First-principles data

Formula & Space group & Case & Functional & Enthalpy of solution of Mn substituting for Hf [eV] & Enthalpy of solution of Mn substituting for Hf at the solubility limit [eV] & Volume change per Mn atom substituting for Hf [Å^3] \\
\hline
HfTa5C6 & C2/m & dilute Mn solute & DFT-PBEsol & 1.37 & 1.58 & -5.4 \\